Calculations on Ni4ScAs2 (No. 136) with r2SCAN meta-GGA yield a formation energy from the elements of -0.6 eV atom⁻¹.
Calculations on Al4CoFeO8 (No. 216) with r2SCAN meta-GGA (remark: not the ground state) yield a formation energy from the elements of -2.7 eV atom⁻¹.
Calculations on ordered Ta0.2Nb0.8Mo (No. 123) with DFT (PBEsol) yield a formation energy from the elements of -0.1 eV atom⁻¹.
With r2SCAN meta-GGA, we obtain for Al6O (No. 166) a formation energy from the elements of -0.5 eV atom⁻¹.
With HSE06 hybrid DFT, we obtain for PtNiF6 (No. 148) a formation energy from the elements of -1.9 eV atom⁻¹.
Calculations on ReSnSe4 (No. 10) with r2SCAN meta-GGA (remark: doubtful: it includes the strain energy of another functional's geometry) yield a formation energy from the elements of -0.3 eV atom⁻¹.
Calculations on C7H6BrN3O4S2 (P1) with r2SCAN+D3(BJ) yield a formation energy from the elements of -0.3 eV atom⁻¹.
Calculations on scandium niobate (ScNbO4) (No. 115) with BLYP (remark: doubtful: it includes the strain energy of another functional's geometry) yield a formation energy from the elements of -3.1 eV atom⁻¹.
With DFT (PBEsol), we obtain for Ga2CaSb (No. 123) a formation energy from the elements of -0.4 eV atom⁻¹.
Calculations on AgNb2 (No. 139) with r2SCAN+rVV10 (remark: doubtful: it includes the strain energy of another functional's geometry) yield a formation energy from the elements of 0.1 eV atom⁻¹.
Calculations on Pb2In2S3Po2 (P-3m1) with mBEEF (remark: doubtful: it includes the strain energy of another functional's geometry) yield a formation energy from the elements of -0.3 eV atom⁻¹.
Calculations on Hf2Ir2Co2InPb (P-4m2) with BLYP (remark: doubtful: it includes the strain energy of another functional's geometry) yield a formation energy from the elements of -0.2 eV atom⁻¹.
With WC, we obtain for cobalt metaphosphate (CoP2O6) (No. 162) (remark: not the ground state; doubtful: it includes the strain energy of another functional's geometry) a formation energy from the elements of -1.7 eV atom⁻¹.
With mBEEF, we obtain for C3H3BrN2S3 (No. 11) (remark: doubtful: it includes the strain energy of another functional's geometry) a formation energy from the elements of 0.1 eV atom⁻¹.
Calculations on NiOsF6 (No. 148) with DFT (PBEsol) yield a formation energy from the elements of -1.6 eV atom⁻¹.
With PET-OMAD-S+D3(BJ) (machine-learned potential), we obtain for AlAsSiS (No. 156) (remark: doubtful: it relaxed to a cell whose proportions differ from the given one's by over 8%) a formation energy from the elements of -0.5 eV atom⁻¹.
Calculations on PbZn4S3Se2 (C2/m) with N12 (remark: doubtful: it includes the strain energy of another functional's geometry) yield a formation energy from the elements of -0.4 eV atom⁻¹.
Calculations on SnGeSi4 (No. 164) with SevenNet-l3i5 (machine-learned potential) yield a formation energy from the elements of 0.1 eV atom⁻¹.
Calculations on BaSrMgH6 (P3m1) with WC yield a formation energy from the elements of -0.6 eV atom⁻¹.
With r2SCAN meta-GGA, we obtain for Zr4C2SbS (P-6m2) a formation energy from the elements of -1.3 eV atom⁻¹.
Calculations on Ag2HgSiSTe3 (Cm) with r2SCAN meta-GGA yield a formation energy from the elements of -0.2 eV atom⁻¹.
With HSE06 hybrid DFT, we obtain for NiCo2Fe5 (No. 160) (remark: doubtful: it includes the strain energy of another functional's geometry) a formation energy from the elements of -0.2 eV atom⁻¹.
With r2SCAN meta-GGA, we obtain for La4GeAsTe2 (P2/m) a formation energy from the elements of -1.7 eV atom⁻¹.
With HSE06 hybrid DFT, we obtain for Zn4Sr2Ba (No. 71) a formation energy from the elements of -0.2 eV atom⁻¹.
Calculations on Cu8Ru (No. 139) with DFT (PBEsol) yield a formation energy from the elements of 0.1 eV atom⁻¹.
With r2SCAN meta-GGA, we obtain for HfNb6P4 (P-6m2) a formation energy from the elements of -0.9 eV atom⁻¹.
With r2SCAN meta-GGA, we obtain for Ga6NP4As (No. 156) a formation energy from the elements of -0.4 eV atom⁻¹.
Calculations on Sn2Au2Np (No. 139) with r2SCAN meta-GGA (remark: not the ground state) yield a formation energy from the elements of -0.3 eV atom⁻¹.
With DFT-LDA, we obtain for Co3Ni (No. 123) (remark: doubtful: it includes the strain energy of another functional's geometry) a formation energy from the elements of 0.2 eV atom⁻¹.
With PET-OMat-S (machine-learned potential), we obtain for AlIn2AgLa (No. 119) a formation energy from the elements of -0.3 eV atom⁻¹.
Calculations on Au3Ti2 (No. 63) with optB88-vdW (remark: doubtful: it includes the strain energy of another functional's geometry) yield a formation energy from the elements of -0.4 eV atom⁻¹.
Calculations on lithium metasilicate (Li2SiO3) (No. 36) with PBEsol+D3(BJ) (remark: doubtful: it includes the strain energy of another functional's geometry) yield a formation energy from the elements of -2.6 eV atom⁻¹. When it is measured, the formation enthalpy is -1648.1 kJ/mol, or -2.8469 eV/atom (298 K).